DFT results

Crystal; Symmetry; Theory; Result
Ga5Fe11Mn4; P4/mmm, No. 123; r²SCAN; "density 7.86 g/cm³; energy above competing phases 21 meV/atom; cohesive energy 4.03 eV/atom; states at Fermi level 0.53 per eV per atom"
SrHfTe3; Pnma; r²SCAN+rVV10; volume 31.7 Å³ per atom